formula	space group	theory	result
Bi14O20(SO4)	Cm, no. 8	DFT (r2SCAN)	minimum sulfur–oxygen bond distance d_min 1.48 Å; minimum bismuth–oxygen bond distance d_min 2.09 Å
LaY3O6	C2	DFT (r2SCAN)	minimum yttrium–oxygen bond distance d_min 2.24 Å; minimum lanthanum–oxygen bond distance d_min 2.34 Å